Within r²SCAN, orthorhombic NbMo2Si6 (space group C222, No. 21) (+2% biaxial strain in the (001) plane) is found to have a maximum distance from Nb to its first-shell neighbors of 2.776 angstrom and an εzz (z normal to the (001) plane) of -0.865 %.

cubic CsKHgTe (space group F-43m, No. 216) was studied in GGA-PBEsol, where its compression modulus equals 15 GPa.

Within HSE06, orthorhombic Nb3CN2 (space group Ima2, No. 46) (remark: doubtful: it includes the strain energy of another functional's geometry) is found to have a formation energy per atom of -0.97 eV atom⁻¹.

Within HISS, tetragonal KAuSe2 (space group P4/mbm, No. 127) (-3% biaxial strain in the (100) plane) is found to have a calculated smallest valence-to-conduction band gap at the same k-point of 2.409 eV, a strain energy of 11.41 meV/atom and an average in-plane stress (tensile positive) of -2.220 GPa.

BaSeI (space group C2/m) was studied in GGA-PBEsol, where its highest Gamma-point phonon wavenumber of the calculated cell equals 272.4 cm^-1.

Within GGA-PBEsol, Mg3Hg2ZnS6 (space group P3m1) is found to have a formation energy per atom of -0.90 eV atom⁻¹.

Within rev-vdW-DF2+SOC, tetragonal CrRh2Sn (space group I4/mmm, No. 139) (+2% uniaxial strain along [110], other dimensions held) is found to have an average DOS within approximately ±0.4 eV of the Fermi level of 0.657 states/eV per atom, a maximum atom-resolved spin moment of 2.862 μ_B and a largest orbital moment magnitude on any atom of 0.023 μ_B.

Within GGA-PBEsol, Ta4Mo (space group R-3m) is found to have a lowest optical phonon frequency at Γ (imaginary shown as negative) of 126.8 cm^-1.